Calculated properties

r2SCAN meta-GGA predicts that the Mn-Fe-Ir compound Mn₄FeIr [P4mm] has a crystal density of 9.26 g cm⁻³, a cohesive energy E_c of 4.24 eV/atom and a density of states at the Fermi level of 0.527 per eV per atom.
r2SCAN meta-GGA predicts that Ra₃Dy₄O₉ (radium dysprosium oxide) [P-62c] (spin polarisation off) has a crystal density of 8.50 g cm⁻³.
r²SCAN+rVV10 predicts that CsAuO₂ (cesium gold oxide) [Cmcm] has a crystal density of 6.35 g cm⁻³, a decomposition energy (negative if stable) of -78 meV atom⁻¹ and a cohesive energy E_c of 3.48 eV/atom.
r2SCAN meta-GGA predicts that HfAl₄C₄ (hafnium aluminum carbide) [P-3m1] has a crystal density of 5.28 g cm⁻³, a decomposition energy (negative if stable) of 15 meV atom⁻¹ and a cohesive energy E_c of 6.09 eV/atom.